Crystal & Symmetry & Theory & Result \\
\hline
RaIr2O6 & P-31m & r²SCAN & VB1–VB2 splitting in the spin channel of the VBM 0.25 eV \\
Rb3CeHo2S6 & C2/m & r²SCAN+rVV10 & VB1–VB2 splitting in the spin channel of the VBM 1.98 eV; energy separation between the spin-up and spin-down valence-band maxima 1.95 eV \\